Simulation summary

Task: estimate the DFT (PBEsol) result for NbTaC2 (P4mm).
Answer: density of states within about 0.4 eV of the Fermi level 0.320 states/eV per atom, shear modulus (Hill average) 223.2 GPa, Young's modulus (Hill average) 546.9 GPa, elastic constant C11 613.2 GPa, elastic constant C12 266.3 GPa and elastic constant C13 118.6 GPa

Task: estimate the AM05 result for Pd2InGaSn2 (P-4m2).
Answer: density of states within about 0.4 eV of the Fermi level 0.369 states/eV per atom and energy of mixing from PdInSn and PdGaSn in the F-43m structure 7.405 meV/atom

Task: estimate the r2SCAN meta-GGA result for Sc6N3S2O (C2/m).
Answer: density of states within about 0.4 eV of the Fermi level 0.296 states/eV per atom, highest zone-centre vibration of the computed cell 505.1 cm⁻¹ and energy of mixing from Sc2NO and Sc2NS in the R-3m structure 74.51 meV/atom

Q: What does OFR2 give for Ba6InGaO10 (I-42m) (+1.5% biaxial strain in the (001) plane)?
A: The density of states within about 0.4 eV of the Fermi level is 1.121 states/eV per atom.

Task: estimate the DFT (PBEsol) result for triclinic copper(II) tungstate (remark: not the ground state; doubtful: two programs disagree under PBEsol).
Answer: density of states within about 0.4 eV of the Fermi level 0.210 states/eV per atom

Task: estimate the HSE06 hybrid DFT result for Nb2VAu2 (Fmmm).
Answer: density of states within about 0.4 eV of the Fermi level 0.537 states/eV per atom

Task: estimate the DFT (PBEsol) result for Y6AlGaSe4 (C2/m).
Answer: density of states within about 0.4 eV of the Fermi level 0.281 states/eV per atom, shear modulus (Hill average) 43.97 GPa, Young's modulus (Hill average) 110.2 GPa, highest zone-centre vibration of the computed cell 297.0 cm⁻¹, energy of mixing from Y3GaSe2 and Y3AlSe2 in the Immm structure 1.144 meV/atom and Poisson's ratio (Hill average) 0.252

Task: estimate the SCAN result for TaAu (P4/mmm).
Answer: density of states within about 0.4 eV of the Fermi level 0.642 states/eV per atom